First-principles data

The As_O defect in β-Ga2O3 [C2/m, #12] (charge 0, spin 1/2, on the O site with 3 Ga at a mean 1.91 Å, about Cs symmetry, nucleus: Ga with 4 O at 1.84 to 1.87 Å, 3.02 Å from the atom with the most spin, mean of 2 alike) was studied in HSE06 hybrid DFT (remark: this charge is never the stable one; the isotropic part lacks core polarization), where its gallium-69 contact hyperfine constant equals -29.3 MHz and its axial hyperfine coupling constant b of ⁶⁹Ga (with A∥ = a + 2b) equals 1.77 MHz.